Computed values

Task: estimate the revTPSS result for a substitutional germanium impurity at the aluminum site (site 2 of 5) in monoclinic CoAl7 (No. 10) (Ge doping level: 7.14%).
Answer: density of states within about 0.4 eV of the Fermi level 0.436 states/eV per atom

Task: estimate the hybrid DFT (HSE06) result for Sc3RhAl3Si2 (P-62m) (remark: doubtful: it includes the strain energy of another functional's geometry).
Answer: formation energy -0.98 eV per atom

Task: estimate the TM result for a substitutional tantalum impurity at the zirconium site (next to 6 S) in trigonal Zr3S3Se2Te (No. 156) (substitution level 1/12).
Answer: density of states within about 0.4 eV of the Fermi level 0.325 states/eV per atom

Q: What does PET-OMat-S (machine-learned potential) give for Ta2NbW2Mo4 (C2/m)?
A: The lowest optical phonon at the zone centre (negative if imaginary) is 111.4 cm⁻¹.

Q: What does DFT (PBEsol) give for Ce substituting for Ti in TiS2 (I41/amd) (1 in 8)?
A: The lattice constant c is 9.835 Å, the mean distance from the doped site to its 6 nearest neighbours is 2.673 Å and the change in volume per atom is 7.335 %.

Q: What does r2SCAN+rVV10 give for a neutral Ni vacancy in CaNiCuSi2 (I-4m2) (25-atom cell)?
A: The density of states within about 0.4 eV of the Fermi level is 0.450 states/eV per atom.

Task: estimate the rSCAN result for the (010) surface of NaLiTe (Pnma) (4.6 Å film).
Answer: electron affinity 2.13 eV

Q: What does DFT (r2SCAN) give for the neutral silver self-interstitial in tetragonal Ag5Cu (No. 123) (Cu-rich case, periodic cell with 24 atoms)?
A: The formation energy is 1.94 eV.

Q: What does DFT (PBEsol) give for hexagonal Sc2InN(10-10) (No. 194) (film thickness 8.4 Å)?
A: The theoretical band gap is 0.00 eV.

Task: estimate the hybrid DFT (HSE06) result for orthorhombic LaRu2GeN (No. 63).
Answer: theoretical band gap 0.00 eV

Q: What does r2SCAN+SOC give for orthorhombic CaMgIn(001) (No. 62) (film thickness 8.7 Å)?
A: The surface energy is 0.83 J/m².

Task: estimate the rVV10 result for rhombohedral Be17Hf2 (No. 166).
Answer: density of states within about 0.4 eV of the Fermi level 0.157 states/eV per atom